cluster of 2 rhodium atoms on a silanized, (101)-oriented α-cristobalite SiO$_{2}$ substrate with 2.4 trimethylsilyloxy and 2.4 OH groups per square nanometre, adsorption only, no surface reaction / HSE06+D3(BJ)//r²SCAN+rVV10 (remark: the same calculation in r2SCAN+rVV10 missed its lab check; may include a change of the surface itself; an atom lies within the surface; rests on an intact structure that is metastable against reacting with the surface; the flat form isn't level) / energy of the heaped or upright form less the flat-lying form 0.57 eV
amorphous MgSiO3, one H2 molecule, at one cell's lowest site, centred 2.45 Å from the nearest atom of the undisturbed glass, closest contact H to Mg 2.43 Å / rev-vdW-DF2 on r²SCAN+rVV10 geometries (remark: not checked against measurements; a learned potential made the glass) / energy of solution from the gas phase (negative if energetically favourable) -0.08 eV
gas-phase reaction Al(CH3CH(CH3)O)(N(CH3)2)2 → Al(CH3CH(CH3)O)(N(CH3)2) + N(CH3)2 / ωB97M(2)//PBE0-D3(BJ) (remark: not checked against measurements) / Δ$_{r}$H(298 K) 383.1 kJ mol⁻¹
CH$_{3}$NC(CH$_{3}$)NCH$_{2}$* → CH$_{3}$NC(CH$_{3}$)NCH* + H* on Al/Ni-terminated NiAl(110) / harmonic transition-state theory on optB88-vdW//rev-vdW-DF2 (remark: the same calculation in rev-vdW-DF2 missed its lab check on barriers) / log10 k$_{fwd}$ (s⁻¹) at 200 °C 6.6 / log10 k$_{fwd}$ (s⁻¹) at 300 °C 7.8 / log10 k$_{fwd}$ (s⁻¹) at 400 °C 8.6 / log10(k$_{rev}$/s⁻¹) at 300 °C, per site at unit coverages 9.4 / log10 of the reactive sticking probability at 300 °C 0.0
subsurface B interstitial in Cu(111), B in its lowest-energy position at depths up to 2.15 Å, 2.0 atoms nm⁻² / rev-vdW-DF2 / wavenumber ν̃ of the lowest of three localised boron vibrations in a static lattice 452 1/cm / ν$_{mid}$(B) (middle of 3 modes, fixed host) 474 1/cm / highest of the three vibrational frequencies of B (host atoms fixed) 597 1/cm
Mo(110), with half a layer of O in threefold hollows (2×1), Si atom (in C3H9Si; bonded to 3 C, and to O of the surface) of reacted SiHMe3 (split into C3H9Si (on O) and H (on Mo)), coverage 0.89 per nm² / r²SCAN on r²SCAN+rVV10 geometries (remark: other products may be lower) / atoms-in-molecules (AIM) charge on Si in the ground state 2.88 e / Bader charge on Si in the core-hole state, including the charge of the hole 2.20 e / Bader electrons gained by the adsorbate upon core-hole creation (overestimates the charge transfer) 0.37
Cl⁻ + MoSCl$_{3}$ dissociation channel of isolated MoSCl$_{4}$⁻ / ωB97M-V//ωB97X-D3(BJ) (remark: not checked against measurements) / dissociation energy at 0 K 2.68 eV
the gas-phase dissociation InMe2(NEt2)⁻ → InMe(NEt2) + CH3⁻ / ωB97M-V//ωB97X-D3(BJ) (remark: not checked against measurements) / dissociation energy at 0 K 3.02 eV
non-crystalline In–Ga–Zn oxide with [In]:[Ga]:[Zn] = 2:1:3, O atom (bonded to 1 In and 3 Zn; 2.98 Å from the defect) at an O vacancy holding one H (charge +1; as H on metal; the missing O was bonded to 2 In and 2 Zn; nearest metals In at 1.9 Å, Zn at 1.9 Å, In at 2.4 Å, Zn at 2.4 Å and Zn at 3.7 Å) / r²SCAN (remark: not checked against measurements; a learned potential made the glass; without the cell's charged background, about 0.2 eV higher per unit of positive charge; with the core hole its sign may differ) / initial-state O 1s core-level shift (CLS) from the mean O binding energy in the defect-free film -0.42 eV / initial-state O 1s core-level binding energy shift relative to the same atom in the defect-free structure -0.16 eV
gas-phase reaction LaCp3 + H2O → LaCp2(OH) + CpH / transition-state theory on PBE0-D3(BJ) (remark: not checked against measurements; the saddle lies below the separated products; the barrier from the reactants' complex may be much higher) / lg(k′/s⁻¹) at 200 °C and 100 Pa coreactant partial pressure, pseudo-first-order -0.1 / lg(k′/s⁻¹) at 300 °C and 100 Pa coreactant partial pressure, pseudo-first-order 0.5 / lg(k′/s⁻¹) at 400 °C and 100 Pa coreactant partial pressure, pseudo-first-order 0.9
Si dangling bond (backed by two Ge and one O) with added Cl near the interface of HfO2/SiO2 on Si0.75Ge0.25(001) strained to Si, depth 0.4 Å in Si$_{0.75}$Ge$_{0.25}$, interface 4 = lower (001) Si$_{0.75}$Ge$_{0.25}$ face meeting SiO$_{2}$ / r²SCAN (remark: one site in one model; shallow levels aren't counted; a lower structure may be missing) / stable charge state across the Si$_{0.75}$Ge$_{0.25}$ band gap 0.00 e
F-terminated amorphous Al$_{2}$O$_{3}$ (7.2 F nm⁻²), intact adsorbed N2H4, adsorbed at a surface density of 0.90 × 10¹⁴ per cm² / r²SCAN on r²SCAN+rVV10 geometries (remark: one small patch, and a learned potential made the glass; the surface is metastable, as it has a lower form) / ΔE$_{vac}$ relative to the adsorbate-free surface -1.10 eV
diamond cubic Si in Fd$\bar{3}$m, H$_{i}$–Au$_{Si}$ complex, charge -1, spin 1/2, about C1 symmetry, nucleus: Si with 3 Si at 2.31 to 2.36 Å, 1 Au at 2.43 Å and 1 H at 2.55 Å, 3.91 Å from the atom with the most spin / r²SCAN on HSE06 geometries (remark: the isotropic part lacks core polarization) / isotropic hyperfine interaction with the ²⁹Si nucleus -74.6 MHz / axial spin-dipolar term b of the ²⁹Si A-tensor (A∥ = a$_{iso}$ + 2b) -19.0 MHz
clean Pt(111) surface, one impact of a neutral 6.8 eV Xe atom, polar angle of incidence 45°, impact parameters of 1.37 Å and 0.74 Å with respect to two first-layer Pt atoms, surface temperature 0 K, depth counted downward from the top host atom / r²SCAN molecular dynamics (remark: one trajectory, not a mean) / total kinetic energy of the slab atoms after 113.1 fs 0.49 eV / total kinetic energy of the slab atoms after 136.5 fs 1.72 eV / total kinetic energy of the slab atoms after 191 fs 1.12 eV / total kinetic energy of the slab atoms after 243.1 fs 0.96 eV / total kinetic energy of the slab atoms after 295.3 fs 1.15 eV / total kinetic energy of the slab atoms after 347.7 fs 1.31 eV
gas-phase dissociative ionization e⁻ + Si(OMe)3(OAc) → Si(OMe)2(OAc)⁺ + OCH3 + 2 e⁻ / r²SCAN-D4//ωB97X-D3(BJ) (remark: not checked against measurements) / thermodynamic threshold energy at 0 K 10.30 eV
clean W(110) surface, methoxo(methyl)bis(methylcyclopentadienyl)hafnium adsorbed on a full inhibitor layer of butanethiol (bound by BuSH → C4H9* + S* + ½ H2; 2.7 per nm²), slab cell with a surface area of 1.48 nm² / r²SCAN+rVV10 (remark: not checked against measurements) / non-dissociative adsorption energy (negative if bound) -0.91 eV
InGaZnO4 in P2/m, Li on Zn's site next to a vacancy of In, with its cations ordered, on the In site with 6 O neighbours at a mean 2.19 Å, net spin 3 μB at charge +1 and 2 μB at charge 0 / HISS + one-dimensional multiphonon theory with HSE06 coupling (remark: the same atoms are lower as another defect; the carrier changes its orbital on the way; from an extrapolated curve; other routes probably dominate; such values missed their lab check badly, and real capture can be far faster) / direct MPE electron capture cross section at room temperature (initial charge +1) 3.6e-21 cm²
gas-phase reaction TiBr(NMe2)3 → TiBr(NMe2)2 + NMe2 / a collision-limit estimate on ωB97M-V//PBE0-D3(BJ) (remark: not checked against measurements; unsure, as CCSD(T) disagrees) / upper limit of log10 k∞ (k∞ in s⁻¹) at 200 °C -13.9 / upper limit of log10 k∞ (k∞ in s⁻¹) at 300 °C -7.9 / upper limit of log10 k∞ (k∞ in s⁻¹) at 400 °C -3.7
bare Ru(0001), reaction Hf(OtBu)4 → C16H35HfO4* + H* (by C-H scission; Hf(OtBu)4 = tetrakis(tert-butoxo)hafnium) at a full inhibitor layer of butylphosphonic acid (bound by BuPO3H2 → PC4H10O3* + ½ H2; 5.7 per nm²), 1.57 nm² cell, gas at 10 Pa / transition-state theory on rev-vdW-DF2//r²SCAN+rVV10 (remark: not checked against measurements; a surface atom is drawn up, over an unknown barrier; from a constrained structure, not a true saddle; its electronic state is in doubt; the final products' energy is unknown; the reference layer relaxed to a lower form; with estimated vibrations) / log10 of the net rate per site in s⁻¹ at 150 °C, for this reaction in the absence of competing ones -105.6 / log10 of the net rate per site in s⁻¹ at 250 °C, for this reaction in the absence of competing ones -86.5 / log10 of the net rate per site in s⁻¹ at 350 °C, for this reaction in the absence of competing ones -73.5
amorphous TiO2 with 4.1 OH per nm², reaction O-H* + TiCl4 → O-TiCl3* + HCl at a full inhibitor layer of butanethiol (bound by BuSH + OH* → C4H9S* + H2O; 2.7 per nm²), 1.46 nm² cell / r²SCAN+rVV10 (remark: an unconfirmed saddle; one patch of a glass that a learned potential made) / reacting H–Cl bond distance at the saddle point 1.40 Å / reacting Ti–O bond distance at the saddle point 1.95 Å / reacting O–H bond distance at the saddle point 1.45 Å / reacting Ti–Cl bond distance at the saddle point 3.30 Å
bare Rh(111) surface, ordered monolayer of the thiol C8H18S (R-SH → RS* + ½ H2, R = octyl), Γ = 5.36 molecules nm⁻², 1/cell / BEEF-vdW on rev-vdW-DF2 geometries (remark: this kind of calculation missed its lab check; such changes were mostly too negative) / ΔΦ -1.81 eV
HfO$_{2}$ in the tetragonal P42/nmc phase with 6.25% silicon substitution on the cation sublattice, epitaxially strained to the (001) plane of the polar phase at -1% biaxial strain, in its own lowest-energy orientation, single Hf$_{30}$Si$_{2}$O$_{64}$ SQS / LDA (remark: not checked against measurements; the tetragonal cell is distorted, and is tetragonal only on average) / calculated bandgap energy (counting any defect levels) 4.40 eV
non-crystalline In–Ga–Zn oxide with [In]:[Ga]:[Zn] = 1:3:6, Zn atom (bonded to 4 O at 1.94 to 2.06 Å), pristine, quenched model 1 / r²SCAN (remark: such values missed their lab check; a learned potential made the glass) / electric quadrupole interaction constant C_Q(⁶⁷Zn) -18.8 MHz / asymmetry parameter of the nuclear quadrupole interaction 0.32
antiparallel HfSe$_{2}$/ZrSe$_{2}$ heterobilayer with AbC BaC stacking (HfSe$_{2}$ on top), registry given bottom first, anions in caps, strained to a shared lattice constant a / LDA (remark: not checked against measurements; rough, as the gap is nearly or fully closed) / calculated bandgap energy 0.09 eV